Calculated properties

HSE06 gives lanthanum gallium selenide (La3Ga2Se7) (#143) a calculated direct gap Eg^dir of 2.23 eV and a calculated band gap with SOC of 2.15 eV.